According to PBEsol, orthorhombic NbMo2 in No. 69 has a D(E) averaged from about 0.2 eV below to about 0.2 eV above E_F of 0.525 states/eV per atom, a mean magnitude of the group velocity on the Fermi surface of 8.062 10⁵ m/s, an isotropic shear modulus μ (Hill approximation) of 104.2 GPa, a Young's modulus (Voigt–Reuss–Hill average) of 274.1 GPa, an isotropic Poisson ratio (VRH) of 0.316 and a v_L (polycrystal) of 6.259 km s⁻¹.
At the PBEsol level, Sr2N in R-3m (-0.5% uniaxial strain along [0001]) shows a D(E) averaged from about 0.2 eV below to about 0.2 eV above E_F of 0.332 states/eV per atom, a mean magnitude of the group velocity on the Fermi surface of 4.541 10⁵ m/s, a strain energy of 0.129 meV atom⁻¹ and a uniaxial stress (+ tensile, − compressive) of -0.227 GPa.
At the PBE level, tetragonal IrCo2Al in No. 123 shows a D(E) averaged from about 0.2 eV below to about 0.2 eV above E_F of 0.934 states/eV per atom, a mean magnitude of the group velocity on the Fermi surface of 2.821 10⁵ m/s, a spin polarization P close to the Fermi level of 1.71 %, an isotropic shear modulus μ (Hill approximation) of 89.86 GPa, a Young's modulus (Voigt–Reuss–Hill average) of 234.4 GPa and a C11 of 293.0 GPa.
At the revTPSS level, tetragonal RuNiGeSi in No. 99 shows a D(E) averaged from about 0.2 eV below to about 0.2 eV above E_F of 0.354 states/eV per atom and a mean magnitude of the group velocity on the Fermi surface of 4.798 10⁵ m/s.
At the r²SCAN+D3(BJ) level, AgSb2Au in Cmmm (at 3 GPa) shows a D(E) averaged from about 0.2 eV below to about 0.2 eV above E_F of 0.360 states/eV per atom and a mean magnitude of the group velocity on the Fermi surface of 12.98 10⁵ m/s.
According to revPBE, monoclinic Ni3Sn3Bi in No. 8 has a D(E) averaged from about 0.2 eV below to about 0.2 eV above E_F of 0.495 states/eV per atom.
According to PBE+D3(BJ), tetragonal CuInO2 in No. 99 has a D(E) averaged from about 0.2 eV below to about 0.2 eV above E_F of 0.300 states/eV per atom and a mean magnitude of the group velocity on the Fermi surface of 5.617 10⁵ m/s.
At the PBEsol level, orthorhombic NbMo in No. 35 shows a D(E) averaged from about 0.2 eV below to about 0.2 eV above E_F of 0.631 states/eV per atom.
At the PBE level, monoclinic PtPd2NiSi4 in No. 6 (-1.6% (001) biaxial strain) shows a D(E) averaged from about 0.2 eV below to about 0.2 eV above E_F of 0.297 states/eV per atom, a strain energy of 5.711 meV atom⁻¹ and an average in-plane stress (tensile positive) of -3.954 GPa.
According to r2SCAN, Sn2GePb in P-4m2 has a D(E) averaged from about 0.2 eV below to about 0.2 eV above E_F of 0.109 states/eV per atom.
According to PBE, monoclinic Hf2Ti3N5 in No. 12 (under uniaxial strain of +0.75% in the [001] direction) has a D(E) averaged from about 0.2 eV below to about 0.2 eV above E_F of 0.401 states/eV per atom, a strain energy of 0.620 meV atom⁻¹ and a uniaxial stress (+ tensile, − compressive) of 2.590 GPa.
At the LDA level, tetragonal Ni3Ag3Sn2 in No. 115 (-2% (110) biaxial strain) shows a D(E) averaged from about 0.2 eV below to about 0.2 eV above E_F of 0.489 states/eV per atom, a strain energy of 2.665 meV atom⁻¹ and an average in-plane stress (tensile positive) of -1.179 GPa.
At the SCAN level, hexagonal ZrCrN2 in No. 187 (remark: doubtful) shows a D(E) averaged from about 0.2 eV below to about 0.2 eV above E_F of 0.384 states/eV per atom.
At the PBEsol level, TiAl in P4/nmm (-1.5% uniaxial strain along [100]) shows a D(E) averaged from about 0.2 eV below to about 0.2 eV above E_F of 0.912 states/eV per atom, a mean magnitude of the group velocity on the Fermi surface of 2.690 10⁵ m/s, a strain energy of 2.124 meV atom⁻¹ and a uniaxial stress (+ tensile, − compressive) of -2.695 GPa.
At the PBE level, nickeline (NiAs) in No. 194 (-2.4% (0001) biaxial strain) shows a D(E) averaged from about 0.2 eV below to about 0.2 eV above E_F of 0.530 states/eV per atom, a strain energy of 11.74 meV atom⁻¹ and an average in-plane stress (tensile positive) of -5.544 GPa.
At the PBE level, orthorhombic Zr2HfTaGe4 in No. 47 shows a D(E) averaged from about 0.2 eV below to about 0.2 eV above E_F of 0.462 states/eV per atom.
At the PBEsol level, SrHfP2 in R-3m (at 1.5 GPa) shows a D(E) averaged from about 0.2 eV below to about 0.2 eV above E_F of 0.156 states/eV per atom and a mean magnitude of the group velocity on the Fermi surface of 6.096 10⁵ m/s.
At the r2SCAN level, hcp La in P63/mmc (+1.6% biaxial strain in the (0001) plane) shows a D(E) averaged from about 0.2 eV below to about 0.2 eV above E_F of 1.953 states/eV per atom, a mean magnitude of the group velocity on the Fermi surface of 3.473 10⁵ m/s, a strain energy of 3.299 meV atom⁻¹ and an average in-plane stress (tensile positive) of 0.815 GPa.
At the PBE level, AgCu2Sn in F-43m (on the lattice of AgCu2Ga) shows a D(E) averaged from about 0.2 eV below to about 0.2 eV above E_F of 0.206 states/eV per atom and a mean magnitude of the group velocity on the Fermi surface of 12.82 10⁵ m/s.
According to PBEsol, tetragonal LiMgO2 in No. 123 (external pressure of 10 GPa) has a D(E) averaged from about 0.2 eV below to about 0.2 eV above E_F of 0.608 states/eV per atom, a mean magnitude of the group velocity on the Fermi surface of 3.176 10⁵ m/s, a C11 of 395.5 GPa, a C12 of 100.2 GPa, a C13 of 57.38 GPa and a C33 of 80.67 GPa.
At the PW91 level, MnFePt6 in P4/mmm shows a D(E) averaged from about 0.2 eV below to about 0.2 eV above E_F of 0.831 states/eV per atom, a spin polarization P close to the Fermi level of 2.62 % and a maximum spin magnetic moment on a single atom of 3.788 μB.
At the PBEsol level, a 2D slab of ZrTe2 shows a D(E) averaged from about 0.2 eV below to about 0.2 eV above E_F of 0.328 states/eV per atom and an average in-plane Young's modulus of the sheet of 40.16 N/m.
According to r2SCAN, rhombohedral InAlO2 in No. 166 (same cell size and shape as AgAlO2) has a D(E) averaged from about 0.2 eV below to about 0.2 eV above E_F of 0.091 states/eV per atom.
At the PBEsol level, orthorhombic TiMnB in No. 69 shows a D(E) averaged from about 0.2 eV below to about 0.2 eV above E_F of 0.751 states/eV per atom.
At the SCAN level, BiI in Pm-3m (remark: doubtful) shows a D(E) averaged from about 0.2 eV below to about 0.2 eV above E_F of 0.788 states/eV per atom.
At the revTPSS level, tetragonal Fe2CoMn in No. 123 shows a D(E) averaged from about 0.2 eV below to about 0.2 eV above E_F of 0.792 states/eV per atom, a mean magnitude of the group velocity on the Fermi surface of 2.436 10⁵ m/s, a spin polarization P close to the Fermi level of 23.74 % and a maximum spin magnetic moment on a single atom of 2.412 μB.
At the LDA level, AgCuMn2As2 in P-4m2 (on the lattice of AgCuMn2P2) shows a D(E) averaged from about 0.2 eV below to about 0.2 eV above E_F of 0.373 states/eV per atom and a maximum spin magnetic moment on a single atom of 2.690 μB.
At the r2SCAN level, cubic LaZn in No. 221 shows a D(E) averaged from about 0.2 eV below to about 0.2 eV above E_F of 1.001 states/eV per atom and a mean magnitude of the group velocity on the Fermi surface of 4.143 10⁵ m/s.
According to MS2, alpha-ThSi2-type SrSi2 (under uniaxial strain of -2.4% in the [001] direction) has a D(E) averaged from about 0.2 eV below to about 0.2 eV above E_F of 0.284 states/eV per atom.
According to revTPSS, tetragonal LaPd2P2 in No. 139 has a D(E) averaged from about 0.2 eV below to about 0.2 eV above E_F of 0.297 states/eV per atom.
According to PBE, tetragonal YAu2P2 in No. 139 has a D(E) averaged from about 0.2 eV below to about 0.2 eV above E_F of 0.418 states/eV per atom, a direction-averaged Drude plasma frequency of 5.497 eV, a free-carrier plasma energy in the ab plane of 4.004 eV, a c-axis Drude plasma frequency of 7.653 eV, a ρ_0λ averaged over transport directions of 12.16 10⁻¹⁶ Ω m² and an ab-plane ρ × λ of 20.66 10⁻¹⁶ Ω m².
According to PBE, tetragonal FePd6Au in No. 123 has a D(E) averaged from about 0.2 eV below to about 0.2 eV above E_F of 0.978 states/eV per atom, a spin polarization P close to the Fermi level of -33.50 % and a maximum spin magnetic moment on a single atom of 3.295 μB.